When PtCuBe2 [Fm-3m, cubic] is calculated with DFT (r2SCAN), the formation energy is -0.48 eV/atom. When Ho2TeS2 [Immm] is calculated with r2SCAN+rVV10, the formation energy is -2.16 eV/atom. When Ca2Pd4GeAs [Pmn21] is calculated with DFT (r2SCAN), the formation energy is -0.84 eV/atom. When RbFeBeAs2 [Cccm] is calculated with r2SCAN+rVV10, the formation energy is -0.43 eV/atom. When Ba2LuNbO6 [I4/m, tetragonal] is calculated with r2SCANh, the formation energy is -3.42 eV/atom. When Co3V3O8 [R-3m, rhombohedral] is calculated with DFT (r2SCAN), the formation energy is -2.04 eV/atom. We ran DFT (r2SCAN) on CsSnI3 [C2/m, monoclinic] and found that its formation energy is -1.02 eV/atom. We ran r2SCAN+U+rVV10 on Rb2CrGeCl6 [I4/mmm, tetragonal] and found that its formation energy is -1.58 eV/atom. When LuSeI [Pmmn, orthorhombic] is calculated with DFT (r2SCAN), the formation energy is -1.87 eV/atom. We ran DFT (r2SCAN) on GdPd2Al [Pnma, orthorhombic] and found that its formation energy is -0.91 eV/atom. When Ti2Ta3HgF2 [Cm, monoclinic] is calculated with r2SCAN+rVV10, the formation energy is -1.14 eV/atom. We ran DFT (r2SCAN) on LiMoS2 [P-1, triclinic] and found that its formation energy is -1.14 eV/atom.